crystal  space group  case  theory  integrated spin density summed over all Al sites [electrons]  integrated spin density summed over all O sites [electrons]  integrated spin density summed over all Tc sites [electrons]
alpha-Al2O3  R-3c  Tc on Al's site, charge +2, spin 1, about C1 symmetry  PBEsol on HSE06 geometries  0.06  0.52  1.42